First-principles data

hybrid DFT (HSE06) run on HfZrO4 [Pc], Au on Hf's site, net spin 0 μB at charge -1 and 1 μB at charge -2 finished: transition level ε(−/2−) measured from the VBM = 2.97 eV, transition level ε(−/2−) measured down from the CBM = 2.65 eV
r2SCAN+rVV10 run on CF4 adsorbed on bare Cu(100), coverage 0.99 per nm², intact finished: minimum nonbonded F(ads)···Cu(surf) distance = 3.13 Å, maximum adsorption-induced C–F bond length change = 0.002 Å
ωB97M-V/SMD//B3LYP-D4 run on cleavage of the Ge–O bond by H3PO4 in water for the Ge(OH)3-OGe(OH)3 cluster model of GeO2, 6 extra explicit H2O, [etchant] = 1 M, associative pathway (remark: this method missed its lab check; the change with temperature is unreliable; B3LYP-D4 and ωB97M-V disagree, so the saddle may be misplaced) finished: activation free energy at 80 °C (largest rise from the reactants or any earlier minimum) = 54.9 kJ/mol, log10 of the reaction rate per bond in 1/s from the Eyring equation at 80 °C with 1 M etchant = 4.7, activation free energy at 160 °C (largest rise from the reactants or any earlier minimum) = 75.9 kJ/mol, log10 of the reaction rate per bond in 1/s from the Eyring equation at 160 °C with 1 M etchant = 3.8
PBEsol ΔSCF on r2SCAN+rVV10 geometries run on clean Cu2O(111) surface, Cl atom (bonded to Cu of the surface) of reacted SiCl4 (split into Cl3Si (on Cu and O) and Cl (on Cu)), surface concentration Γ = 0.81 nm⁻² (remark: its lab check passed, but had no case like this; another termination may be more stable; the surface is metastable, as it has a lower form; includes a rearrangement of the slab; other products may be lower) finished: binding energy E_b of the chlorine 2p3/2 level with respect to the vacuum level of the surface without adsorbates (calibrated to one measured line) = 203.17 eV
HISS run on monoclinic hafnium dioxide, Ba-vacancy pair (Ba_{Hf}–V_{O}), O site with 3 Hf ligands, mean bond length 2.08 Å, net spin moment 0 μB when the charge is +2 and 1 μB when it is +1 (remark: one charge is never the lowest (negative U); the host also self-traps holes; such values missed their lab check) finished: Franck-Condon photoionization energy for hole release from charge +2 = 6.27 eV
r2SCAN+rVV10//rev-vdW-DF2 run on reaction MoH* → Mo* + H* on Mo/Si-terminated tetragonal MoSi2(110) (remark: this method puts whole depositions too far uphill) finished: ΔE_r (each adsorbed species calculated separately) = 0.41 eV
transition-state theory on r2SCAN+rVV10 run on one Ag adatom at the A step of Au(111), the step with a square microfacet (remark: this method missed its lab check on barriers) finished: hopping rate per path along the step edge, at its foot, at 25 °C = 1.3e+06 s⁻¹, hopping rate per path along the step edge, at its foot, at 100 °C = 2.5e+07 s⁻¹, hopping rate per path along the step edge, at its foot, at 250 °C = 7.1e+08 s⁻¹, hopping rate per path along the step edge, at its foot, at 400 °C = 4.6e+09 s⁻¹
harmonic transition-state theory on RPBE//rev-vdW-DF2 run on Si3H8* dissociation into SiH3SiH2SiH2* and H* on Si-terminated NiSi2(111) with 8.7 preadsorbed Cl atoms per nm², lateral cell area: 1.15 nm² (remark: the surface itself rearranges; the layer rearranges into a higher form than its reference, and a lower one may exist; the reactant is unbound in this method, so this means little) finished: log10 of the forward rate coefficient in s⁻¹ at 200 °C = -14.4, log10 of the forward rate coefficient in s⁻¹ at 300 °C = -9.8, log10 of the forward rate coefficient in s⁻¹ at 400 °C = -6.6
r2SCAN on HSE06 geometries run on cubic yttrium(III) oxide, Hf-Hf pair (Hf_{Y}–Hf_{Y}), charge -1, spin 1/2, on the Y site with 6 O at a mean 2.28 Å and the Y site with 6 O at a mean 2.28 Å, about C1 symmetry, nucleus: O with 4 Y at 2.23 to 2.34 Å, 2.27 Å from the atom with the most spin finished: e²qQ/h for ¹⁷O = -0.74 MHz, ∫(ρ↑ − ρ↓) dV over the atom's Voronoi cell = 0.054 electrons
DD-RSH-CAM run on Aurivillius-phase SBT [Cmc2_1], Pt-on-Sr substitution (remark: this charge state isn't settled) finished: Pt–O nearest-neighbour bond length for charge +4 = 1.96 Å, platinum displacement from the lattice site in the +4 charge state = 1.01 Å
harmonic transition-state theory on optB88-vdW//rev-vdW-DF2 run on *CH2CHCH2 → *CH2CHCH + *H on the N/Ti-terminated TiN(100) facet (remark: the same calculation in rev-vdW-DF2 missed its lab check on barriers) finished: log10 of the forward rate coefficient in s⁻¹ at 200 °C = -6.9, log10 of the forward rate coefficient in s⁻¹ at 300 °C = -3.5, log10 of the forward rate coefficient in s⁻¹ at 400 °C = -1.1, base-10 logarithm of the per-site reverse rate constant in s⁻¹ at 300 °C and unit coverages = 8.4
hybrid DFT (HSE06) run on alpha-Al2O3 [R-3c], C on Al's site next to F on O's site, charge +3, spin 1/2, about C1 symmetry, nucleus: O with 3 Al at 1.88 to 2.00 Å, with the most spin finished: isotropic part of the ¹⁷O hyperfine tensor = -52.5 MHz, anisotropic part b of the ¹⁷O hyperfine interaction (A∥ = a_iso + 2b) = -118 MHz, e²qQ/h for ¹⁷O = -12.0 MHz, EFG asymmetry parameter η = 0.22, ∫(ρ↑ − ρ↓) dV over the atom's Voronoi cell = 0.757 electrons, N_s↑ − N_s↓ in the atom's PAW sphere = 0.012 electrons
hybrid DFT (HSE06) run on Ga dangling bond (backed by two As and one O) with Ge in place of the Ga near the interface of Al2O3 on cation-terminated In0.5Ga0.5As(001), 0.3 Å from interface 2 on the In0.5Ga0.5As side, bottom cation-terminated In0.5Ga0.5As(001) surface in contact with Al2O3 (remark: one site in one model; the defect moves or rebonds away from this site; this method missed its lab check) finished: ε(+2/+1) − E_VBM, In0.5Ga0.5As = 0.11 eV, ε(+1/0) − E_VBM, In0.5Ga0.5As = 0.12 eV
r2SCAN+rVV10 run on clean InP(110), band of the rock of CH3 bonded to N (the lower in wavenumber of 2 such; 3 modes per cell) at the reacting site after the step SiMe3(NMe2) → SiMe3* + NMe2*, A_cell = 1.5 nm² (remark: the product may have lower forms) finished: harmonic freq. (intensity-weighted avg.) = 1116 1/cm, harmonic band position after H → D exchange = 885 1/cm
DD-r2SCAN run on β-trisilicon tetranitride [P6_3/m], Tc-on-Si substitution, net spin moment: 0 μB for charge -1, 1 μB for charge -2 (remark: a lower electronic state was found; the carrier changes its orbital on the way; from an extrapolated curve; such barriers missed their lab check, and real ones can be far lower) finished: classical electron capture barrier at charge -1 from the configuration coordinate diagram = 0.23 eV
harmonic transition-state theory on optB88-vdW//rev-vdW-DF2 run on reaction Ru(acac)3* + O* → Ru(CH3C(O)CHC(CH2)O)(acac)2* + OH* on Ru(10-15) precovered with 5.9 O per nm², 1.69 nm² cell, acac: acetylacetonate (remark: the same calculation in rev-vdW-DF2 missed its lab check on clean surfaces' barriers; the layer rearranges into a higher form than its reference, and a lower one may exist; the search may have missed a lower arrangement of the layer; may be too fast, as any rise to the separated fragments isn't counted) finished: log10 of the forward rate constant in s⁻¹ at 200 °C, per site at unit coverages = 1.3, log10 of the forward rate constant in s⁻¹ at 300 °C, per site at unit coverages = 3.3, log10 of the forward rate constant in s⁻¹ at 400 °C, per site at unit coverages = 4.7